First-principles data

HSE06 hybrid DFT run on diamond-cubic Ge, Bi(Ge)–C(Ge), at the measured lattice, charge 0, spin 1/2, about C3v symmetry, nucleus: Ge with 3 Ge at 2.43 Å and 1 Bi at 2.72 Å, 4.47 Å from the atom with the most spin, mean of 3 alike (remark: the isotropic part lacks core polarization) finished: isotropic ⁷³Ge hyperfine constant = -18.6 MHz, uniaxial part (A∥ − A_iso)/2 of the Ge-73 hyperfine tensor = -3.79 MHz
DD-PBE0 on HSE06 geometries run on tetragonal GeO2, Hg(Ge), charge 0, spin 1, about D2h symmetry, nucleus: Ge with 6 O at 1.87 to 1.89 Å, 3.47 Å from the atom with the most spin, mean of 4 alike (remark: the isotropic part lacks core polarization) finished: isotropic ⁷³Ge hyperfine constant = 1.84 MHz, uniaxial part (A∥ − A_iso)/2 of the Ge-73 hyperfine tensor = -0.09 MHz